Computed values

Compound, Symmetry, Case, Theory, ¹⁴N isotropic hyperfine coupling constant [MHz], ¹⁴N anisotropic hyperfine constant b (A∥ = a + 2b) [MHz], ¹⁴N quadrupole coupling constant e²qQ/h [MHz], Integrated spin magnetization in the atom's Voronoi volume [electrons]
wurtzite AlN, P63mc, "Pt on Al's site, charge +1, spin 1, about C3v symmetry, nucleus: N with 3 Al at 1.88 to 1.91 Å and 1 Pt at 2.05 Å, 2.05 Å from the atom with the most spin, mean of 3 alike", PBEsol on HSE06 geometries, 6.21, 4.04, 2.89, 0.274
BN, F-43m, "C on B's site next to a vacancy of B, charge +1, spin 3/2, about Cs symmetry, nucleus: N with 3 B at 1.52 to 1.53 Å, 2.81 Å from the atom with the most spin, mean of 2 alike", PBEsol on HSE06 geometries, 11.8, 9.60, 1.66, 0.560